First-principles data

CH3C(CH2)NC(CH3)N* → CH3C(CH)NC(CH3)N* + H* on Al/Ni-terminated NiAl(110) was studied in rev-vdW-DF2 (remark: this method missed its lab check), where its activation barrier from the adsorbed reactant equals 0.68 eV.